First-principles data

| Compound | Symmetry | Case | Functional | Remark | Result |
|---|---|---|---|---|---|
| Na$_{14}$Cd$_2$O$_9$ | P$\bar{3}$ | Mg-on-Na substitution (MgNa), on the 6g position, fractional coordinates 0.04, 0.36, 0.09 | HSE | - | charge-state transition level (1+/0) referenced to the VBM 2.79 eV; donor ionization energy (1+/0) 0.09 eV |
| monoclinic hafnium oxide | - | F-vacancy pair (FO–VO) | HSE | at or just beyond a band edge in HSE06 | charge-state transition level (2-/3-) referenced to the VBM 5.80 eV; charge-state transition level (2-/3-) under the CBM -0.11 eV |
| α-quartz SiO2 | P3221 | vacancy of O next to a vacancy of Si | r²SCAN | a lower state of v_O–v_Si(+2) may be missing; v_O–v_Si(+2) may not be converged | charge-state transition level (2+/0) referenced to the VBM 0.90 eV |
| monoclinic ZrO2 | P21/c | Co on Zr's site | r²SCAN with HSE06 band edges | - | charge-state transition level (1-/2-) referenced to the VBM 2.37 eV; charge-state transition level (1-/2-) under the CBM 2.84 eV; charge-state transition level (2-/3-) referenced to the VBM 5.07 eV; charge-state transition level (2-/3-) under the CBM 0.13 eV |
| barium digermanate | Cmce | Ge monovacancy (VGe), Wyck. 8f, x/a = 0, y/b = -0.0, z/c = 0.36 | r²SCAN with HSE06 band edges | - | charge-state transition level (2+/1+) referenced to the VBM 0.97 eV; charge-state transition level (2+/1+) under the CBM 2.94 eV; charge-state transition level (1+/0) referenced to the VBM 1.67 eV; donor ionization energy (1+/0) 2.24 eV; acceptor ionization energy (0/1-) 2.26 eV; charge-state transition level (0/1-) under the CBM 1.65 eV |
| Bi12SnO20 | I23 | Pb on Bi's site | HSE | - | charge-state transition level (1+/1-) referenced to the VBM 1.04 eV; charge-state transition level (1+/1-) under the CBM 2.47 eV |
| β-silicon nitride | - | P-vacancy pair (PSi–VN) | PBE0 | P_Si–v_N can rearrange into a lower defect | charge-state transition level (2+/0) referenced to the VBM 2.12 eV |
| ordered MgSe$_{0.2}$S$_{0.8}$ | I4/mmm | Se self-interstitial ($\mathrm{Se_{i}}$) | HSE | - | charge-state transition level (2+/1+) referenced to the VBM 0.28 eV; charge-state transition level (2+/1+) under the CBM 3.24 eV; charge-state transition level (1+/0) referenced to the VBM 0.78 eV; donor ionization energy (1+/0) 2.73 eV |
| alpha-alumina | - | vacancy-H pair ($\mathrm{V_{O}}$–$\mathrm{H_{i}}$) | PBE0 | the atom fills the vacancy | charge-state transition level (3+/1+) referenced to the VBM 2.39 eV; charge-state transition level (1+/1-) referenced to the VBM 7.35 eV |
| SrCuScSe2S | Cmcm | Nd on Sr's site | r²SCAN with HSE06 band edges | further charges may be stable; 4f levels left out | charge-state transition level (1+/0) referenced to the VBM 1.59 eV; donor ionization energy (1+/0) 0.03 eV |
| Cd$_3$TeS$_2$ | Fdd2 | S monovacancy (VS), position 8a, x/a = 0, y/b = 0, z/c = 0.14 | DD-RSH-CAM | further charges may be stable | charge-state transition level (2+/0) referenced to the VBM 1.26 eV; charge-state transition level (2+/0) under the CBM 0.83 eV |
| AcScF$_6$ | R$\bar{3}$ | H at an interstitial site ($\mathrm{H_{i}}$) | HSE | - | charge-state transition level (1+/1-) referenced to the VBM 6.37 eV; charge-state transition level (1+/1-) under the CBM 2.67 eV |